First-principles data

Q: What does RPA on RPBE's orbitals, for r2SCAN+rVV10's lowest face give for VTc2Sb (Fm-3m)?
A: The γ_RPA is 2.14 J/m2.

Q: What does RPA on RPBE's orbitals, for r2SCAN's lowest face give for Y2IrSi (Amm2)?
A: The γ_RPA is 1.25 J/m2.

Q: What does RPA on RPBE's orbitals, for PBEsol's lowest face give for HfCu (P4/nmm)?
A: The γ_RPA is 1.93 J/m2.

Q: What does RPA on RPBE's orbitals, for r2SCAN+rVV10's lowest face give for YAu2 (I4/mmm)?
A: The γ_RPA is 1.26 J/m2.

Task: estimate the RPA on RPBE's orbitals, for r2SCAN+rVV10's lowest face result for Ba2Bi (I4/mmm).
Answer: γ_RPA 0.41 J/m2

Q: What does RPA on RPBE's orbitals, for r2SCAN+rVV10's lowest face give for Ga4AsP3 (P-43m)?
A: The γ_RPA is 1.01 J/m2.

Task: estimate the RPA on RPBE's orbitals, for r2SCAN+rVV10's lowest face result for La3MgO (Pm-3m).
Answer: γ_RPA 1.01 J/m2

Q: What does RPA on RPBE's orbitals, for r2SCAN+rVV10's lowest face give for w-AlN?
A: The γ_RPA is 2.45 J/m2.

Task: estimate the RPA on RPBE's orbitals, for r2SCAN's lowest face result for Ti2BN (P6_3/mmc).
Answer: γ_RPA 2.69 J/m2

Task: estimate the RPA on RPBE's orbitals, for r2SCAN+rVV10's lowest face result for KNb2AsS2 (P-6m2).
Answer: γ_RPA 0.69 J/m2

Task: estimate the RPA on RPBE's orbitals, for r2SCAN's lowest face result for face-centered cubic Rh.
Answer: γ_RPA 2.72 J/m2

Q: What does RPA on RPBE's orbitals, for r2SCAN's lowest face give for MgRe2Al (P4mm)?
A: The γ_RPA is 1.17 J/m2.

Task: estimate the RPA on RPBE's orbitals, for r2SCAN's lowest face result for Fe3AlSi2 (P4/mmm).
Answer: γ_RPA 2.25 J/m2

Task: estimate the RPA on RPBE's orbitals, for r2SCAN's lowest face result for TaNiPt (I4mm).
Answer: γ_RPA 2.29 J/m2

Q: What does RPA on RPBE's orbitals, for r2SCAN's lowest face give for VZn3Ga3 (R-3m)?
A: The γ_RPA is 1.16 J/m2.

Q: What does RPA on RPBE's orbitals, for r2SCAN+rVV10's lowest face give for MgRh3B (Pm-3m)?
A: The γ_RPA is 2.23 J/m2.

Task: estimate the RPA on RPBE's orbitals, for r2SCAN+rVV10's lowest face result for Sc2W7 (I4/mmm).
Answer: γ_RPA 1.05 J/m2

Q: What does RPA on RPBE's orbitals, for r2SCAN's lowest face give for Mg2PtGa (P6_3/mmc)?
A: The γ_RPA is 1.00 J/m2.